First-principles data

Calculations on the recoil ejection of Cl from the surface of α-Al2O3(0001), clean to start with, with oxygen replaced by 2 chlorine atoms at 2.9 per nm² (1.37 nm² slab at 0 K, Cl launched at 7.816 eV along the outward normal from 0.24 Å below the top atom, 2 bonds to substrate Al, single run) with r2SCAN molecular dynamics (remark: the fragment may still share charge with the slab where its flight was stopped) yield a restoring force on the chlorine atom at t = 82.37 fs of 0.38 eV/Å.